Simulation summary

[HISS] O interstitial in amorphous InGaZnO₄ (cooling rate 3 K/ps), at a site where it rests at charge 0 as a peroxide ion, with O bonded to Ga at 1.98 Å, In at 2.39 Å, In at 2.48 Å, and O bonded to Zn at 2.09 Å, Zn at 2.12 Å, Ga at 2.13 Å (remark: a learned potential made the glass; not checked against measurements, and a related check on crystals missed; one site in one model; includes a lasting rearrangement of the glass): (0/2-) thermodynamic transition level below the conduction band edge = 1.19 eV, (0/2-) thermodynamic transition level above the valence band edge = 2.40 eV